bare (0001) face of ruthenium, reaction Ru(cymene)(chd) → Ru(cymene)* + chd* (Ru(cymene)(chd) = (1,3-cyclohexadiene)(p-cymene)ruthenium) at a full inhibitor layer of butanethiol (bound by BuSH → C4H9S* + ½ H2; 5.7 per nm²), less one molecule per cell,, surface cell area 1.57 nm², p = 10 Pa by transition-state theory on r2SCAN+rVV10 (remark: not checked against measurements; from a constrained structure, not a true saddle; the final products' energy is unknown; with estimated vibrations) => log10(r_net / s⁻¹) per site at 150 °C, competing reactions neglected -63.6, log10(r_net / s⁻¹) per site at 250 °C, competing reactions neglected -52.0, log10(r_net / s⁻¹) per site at 350 °C, competing reactions neglected -44.1
dried amorphous SiO2 with 1.4 × 10¹⁴ free OH/cm² and strained, exposed surface Si, reaction aniline → NHPh* + H* (by N-H scission, opening one of the surface's Si-O bonds), surface cell area 1.45 nm², p = 10 Pa by transition-state theory on rev-vdW-DF2//r2SCAN+rVV10 (remark: this method missed its lab check on sticking probabilities; one patch of a glass that a learned potential made; the product can fall back, so it assumes a further step that takes 1 s; the slab has a lower form) => log10(r_net / s⁻¹) per site at 150 °C, competing reactions neglected 3.1, log10(r_net / s⁻¹) per site at 250 °C, competing reactions neglected 2.5, log10(r_net / s⁻¹) per site at 350 °C, competing reactions neglected 0.3, log10(r_net / s⁻¹) per site at 450 °C, competing reactions neglected -1.6
amorphous Al2O3 with 7.2 OH per nm², reaction MeSO3H → O3SMe* + H* (by O-H scission; MeSO3H = methanesulfonic acid), 1.11 nm² cell, gas at 10 Pa by transition-state theory on optB88-vdW//r2SCAN+rVV10 (remark: r2SCAN+rVV10 missed its lab check on sticking probabilities; no saddle was found; one patch of a glass that a learned potential made; the product can fall back, so it assumes a further step that takes 1 s; the slab has a lower form) => log10(r_net / s⁻¹) per site at 150 °C, competing reactions neglected 4.0, log10(r_net / s⁻¹) per site at 250 °C, competing reactions neglected 0.6, log10(r_net / s⁻¹) per site at 350 °C, competing reactions neglected -1.8, log10(r_net / s⁻¹) per site at 450 °C, competing reactions neglected -3.6
amorphous Si3N4 with 4.3 NH2 and 4.3 NH per nm², reaction [C4H10O3Si]H* + HfCl4 → [C4H10O3Si]HfCl3* + HCl at a full inhibitor layer of butyltrihydroxysilane (bound by Si(nBu)(OH)3 + NH2* → SiC4H11O3* + NH3; 3.4 per nm²), less one molecule per cell,, 1.16 nm² cell, gas at 10 Pa by transition-state theory on optB88-vdW//r2SCAN+rVV10 (remark: not checked against measurements; its edge-sharing tetrahedra may be unusually reactive; no saddle was found; one patch of a glass that a learned potential made; the products lie above the transition state; the reference layer relaxed to a lower form; the slab has a lower form; with estimated vibrations) => log10(r_net / s⁻¹) per site at 150 °C, competing reactions neglected 3.4, log10(r_net / s⁻¹) per site at 250 °C, competing reactions neglected 4.1, log10(r_net / s⁻¹) per site at 350 °C, competing reactions neglected 4.1